When oxygen interstitial (O_i) in a-In-Ga-Zn-O with In:Ga:Zn = 3:1:1 (charge -2, as an oxide ion, with O bonded to Ga at 1.88 Å, In at 2.04 Å, In at 2.14 Å) is calculated with r2SCAN (remark: a learned potential made the glass), the highest harmonic wavenumber of the defect's atoms, with the host held is 607 cm-1 and the Bader charge of that O is -1.30 e.